Computed values

We ran DFT-HSE06 on Mo2WO8 (P-3m1, trigonal) (ε_biax = +3% in the (0001) plane) and found that its mean density of states in a window of roughly ±0.4 eV centred on E_F is 0.242 states/eV per atom. We ran DFT-HSE06 on Hf3FeMn2Sb6 (P-31m, trigonal) and found that its mean density of states in a window of roughly ±0.4 eV centred on E_F is 0.250 states/eV per atom, its electron spin polarization in an energy window around E_F is -6.24 %, its largest local spin magnetic moment μ_spin is 4.422 Bohr magnetons and its mixing enthalpy with respect to P-3m1 MnHfSb2 and P-3m1 FeHfSb2 is -75.32 meV per atom. When InMn (Pm-3m, cubic) is calculated with DFT-HSE06 (remark: not the ground state), the mean density of states in a window of roughly ±0.4 eV centred on E_F is 0.324 states/eV per atom, the Γ-point frequency of the computational cell's topmost phonon branch is 148.0 cm⁻¹ and the largest local spin magnetic moment μ_spin is 4.555 Bohr magnetons. We ran DFT-HSE06 on NiRh2CoLa2 (C2/m, monoclinic) and found that its mean density of states in a window of roughly ±0.4 eV centred on E_F is 0.543 states/eV per atom and its Γ-point frequency of the computational cell's topmost phonon branch is 248.4 cm⁻¹. When Sn4CoFe (I422, tetragonal) is calculated with PBEsol+SOC, the mean density of states in a window of roughly ±0.4 eV centred on E_F is 0.778 states/eV per atom, the largest local spin magnetic moment μ_spin is 1.851 Bohr magnetons and the max. abs. orbital moment on a single atom is 0.079 Bohr magnetons. We ran r2SCAN+D3(BJ)-ATM on AlGaCd2Ca (C2, monoclinic) and found that its mean density of states in a window of roughly ±0.4 eV centred on E_F is 0.317 states/eV per atom. When LaFeMoC2 (I-4m2) is calculated with DFT-HSE06, the mean density of states in a window of roughly ±0.4 eV centred on E_F is 0.365 states/eV per atom, the Γ-point frequency of the computational cell's topmost phonon branch is 591.2 cm⁻¹ and the mixing enthalpy with respect to I4/mmm LaFe2C2 and I4/mmm LaMo2C2 is 58.22 meV per atom. When L10 AuPd (P4/mmm) is calculated with DFT-PBEsol, the mean density of states in a window of roughly ±0.4 eV centred on E_F is 0.780 states/eV per atom, the directionally averaged bare plasma frequency is 6.659 eV, the unscreened plasma energy in the basal plane is 6.651 eV, the ħω_p,c is 6.674 eV, the ρ × λ (directional average) is 8.422 10⁻¹⁶ Ω m² and the in-plane ρλ product is 8.374 10⁻¹⁶ Ω m². When ZnBaSr4 (P4/mmm, tetragonal) is calculated with DFT-PBEsol, the mean density of states in a window of roughly ±0.4 eV centred on E_F is 1.234 states/eV per atom and the Γ-point frequency of the computational cell's topmost phonon branch is 114.0 cm⁻¹. We ran DFT-PBEsol on Ir2PdPtO8 (Immm) and found that its mean density of states in a window of roughly ±0.4 eV centred on E_F is 0.613 states/eV per atom and its Γ-point frequency of the computational cell's topmost phonon branch is 753.5 cm⁻¹. When HfTiNbPd (Cmm2) is calculated with r2SCAN+rVV10, the mean density of states in a window of roughly ±0.4 eV centred on E_F is 0.911 states/eV per atom. When InAl2Y6Zn3 (Immm, orthorhombic) is calculated with DFT-r2SCAN, the mean density of states in a window of roughly ±0.4 eV centred on E_F is 0.557 states/eV per atom. We ran optB88-vdW on SnAuHf6 (Pm-3, cubic) and found that its mean density of states in a window of roughly ±0.4 eV centred on E_F is 0.842 states/eV per atom. When FeI4 (Cmmm, orthorhombic) is calculated with rVV10, the mean density of states in a window of roughly ±0.4 eV centred on E_F is 1.046 states/eV per atom, the Γ-point frequency of the computational cell's topmost phonon branch is 190.3 cm⁻¹ and the largest local spin magnetic moment μ_spin is 2.325 Bohr magnetons. When ordered W0.5Mo0.5Si2 (P4/mmm, tetragonal) is calculated with DFT-HSE06, the mean density of states in a window of roughly ±0.4 eV centred on E_F is 0.062 states/eV per atom. When AlAgSc (Amm2, orthorhombic) is calculated with DFT-PBEsol (remark: doubtful: it relaxed to a cell whose proportions differ from the given one's by over 8%), the mean density of states in a window of roughly ±0.4 eV centred on E_F is 0.698 states/eV per atom, the modulus of rigidity (Hill average) is 51.68 GPa, the VRH Young's modulus is 130.7 GPa, the Γ-point frequency of the computational cell's topmost phonon branch is 309.0 cm⁻¹, the Poisson's ratio (Hill) is 0.264 and the polycrystalline longitudinal sound velocity is 5.450 km/s. When AuAg2Pd6Mg3 (C2/m, monoclinic) (ε_biax = +0.8% in the (001) plane) is calculated with optB88-vdW, the mean density of states in a window of roughly ±0.4 eV centred on E_F is 0.379 states/eV per atom. When TaMoVO6 (P42nm, tetragonal) is calculated with MS0 (remark: not the ground state; doubtful: the run may have ended in a false, metastable or unconverged electronic or spin state), the mean density of states in a window of roughly ±0.4 eV centred on E_F is 0.313 states/eV per atom, the electron spin polarization in an energy window around E_F is 9.23 % and the largest local spin magnetic moment μ_spin is 1.772 Bohr magnetons. We ran WC on FeBe3 (P4/mmm) (-0.8% uniaxial strain along [110]) (remark: not the ground state) and found that its mean density of states in a window of roughly ±0.4 eV centred on E_F is 0.513 states/eV per atom and its largest local spin magnetic moment μ_spin is 0.983 Bohr magnetons. We ran DFT-HSE06 on MoSe2 (molybdenum diselenide) (Pa-3, cubic) and found that its mean density of states in a window of roughly ±0.4 eV centred on E_F is 0.055 states/eV per atom, its electron spin polarization in an energy window around E_F is -50.08 % and its largest local spin magnetic moment μ_spin is 2.142 Bohr magnetons. We ran DFT (LDA) on Ta2Si (ditantalum silicide) (I4/mcm, tetragonal) and found that its mean density of states in a window of roughly ±0.4 eV centred on E_F is 0.613 states/eV per atom. We ran DFT-r2SCAN on ordered PdTe0.75Se1.25 (P3m1, trigonal) and found that its mean density of states in a window of roughly ±0.4 eV centred on E_F is 0.408 states/eV per atom, its Γ-point frequency of the computational cell's topmost phonon branch is 208.7 cm⁻¹ and its mixing enthalpy with respect to P-3m1 PdTe2 and P-3m1 PdSe2 is 2.139 meV per atom. When ordered Hf0.75Ti0.25Se1.25Te0.75 (P3m1, trigonal) (under 4 GPa pressure) is calculated with BEEF-vdW, the mean density of states in a window of roughly ±0.4 eV centred on E_F is 0.318 states/eV per atom. When MoZr3 (Imma, orthorhombic) is calculated with DFT-HSE06, the mean density of states in a window of roughly ±0.4 eV centred on E_F is 0.757 states/eV per atom. We ran r2SCAN+rVV10 on Co5Ta (Cmmm, orthorhombic) and found that its mean density of states in a window of roughly ±0.4 eV centred on E_F is 0.721 states/eV per atom, its electron spin polarization in an energy window around E_F is -55.38 % and its largest local spin magnetic moment μ_spin is 1.734 Bohr magnetons. We ran DFT-PBEsol on Al3Ni4Nb2Ge3 (I4/mmm, tetragonal) (under 10 GPa pressure) and found that its mean density of states in a window of roughly ±0.4 eV centred on E_F is 0.347 states/eV per atom. We ran DFT-PBEsol on ordered Na0.5Li0.5NiO2 (P-1, triclinic) and found that its mean density of states in a window of roughly ±0.4 eV centred on E_F is 0.298 states/eV per atom, its modulus of rigidity (Hill average) is 64.87 GPa, its VRH Young's modulus is 165.7 GPa, its Γ-point frequency of the computational cell's topmost phonon branch is 591.9 cm⁻¹, its largest local spin magnetic moment μ_spin is 0.762 Bohr magnetons and its mixing enthalpy with respect to P21/c NaNiO2 and P21/c LiNiO2 is 17.95 meV per atom. We ran mTASK on InGa6N4Sb3 (Cm) and found that its mean density of states in a window of roughly ±0.4 eV centred on E_F is 0.185 states/eV per atom. We ran optB88-vdW on Cr2B (I4/mcm) and found that its mean density of states in a window of roughly ±0.4 eV centred on E_F is 0.854 states/eV per atom. When HfYP2 (C2/m, monoclinic) is calculated with DFT-PBEsol, the mean density of states in a window of roughly ±0.4 eV centred on E_F is 0.339 states/eV per atom. When ordered MnFeHf0.5Zr0.5Si2 (C222, orthorhombic) is calculated with DFT-HSE06, the mean density of states in a window of roughly ±0.4 eV centred on E_F is 0.279 states/eV per atom, the electron spin polarization in an energy window around E_F is -15.98 % and the largest local spin magnetic moment μ_spin is 3.595 Bohr magnetons. We ran HSE12 on RuFeSi2 (P4/mmm, tetragonal) and found that its mean density of states in a window of roughly ±0.4 eV centred on E_F is 0.084 states/eV per atom.